Calculated properties

tetragonal Mg<sub>14</sub>ZnCoO<sub>16</sub> (P4/mmm, tetragonal), at 600 K / r2SCAN+U / a-axis κ<sub>ph</sub> within one 100 nm crystallite 7.4 W/m-K / single-grain lattice thermal conductivity κ<sub>l</sub> (b axis, 100 nm grain) 7.4 W/m-K / grain-interior phonon thermal conductivity parallel to c at 100 nm grain size 8.0 W/m-K